Crystal, System, Method, Remark, Eigenvalue of A(²⁹Si) closest to zero [MHz], ²⁹Si hyperfine parameter A_2 (principal values ordered by magnitude) [MHz], Largest-magnitude principal value of the ²⁹Si hyperfine tensor [MHz]
Si, "Al_Si–Fe_i, charge +1, spin 2, about Cs symmetry, nucleus: Si with 4 Si at 2.34 to 2.36 Å, 4.81 Å from the atom with the most spin, mean of 2 alike", HSE06, the isotropic part lacks core polarization, -2.31, -2.34, -6.30